Calculated properties

Sc3Si in P63/mmc / HSE / average volume per atom 20.0 Å³ per atom
CsMgN3O6 in R3 / r²SCAN / average volume per atom 13.6 Å³ per atom
InZrTi in I4mm / r2SCAN+SOC / average volume per atom 20.6 Å³ per atom
AlNb in Cmmm / PET-OMAD-S (machine-learned potential) / average volume per atom 16.4 Å³ per atom
WRuCo2 in I-4m2 / r²SCAN / average volume per atom 12.7 Å³ per atom
MoYSi in P4/nmm / GGA-PBEsol / average volume per atom 18.9 Å³ per atom
InHCl in I4/mmm / GGA-PBEsol / average volume per atom 24.6 Å³ per atom
Sn2TiHfC4 in P3m1 / GGA-PBEsol / average volume per atom 15.1 Å³ per atom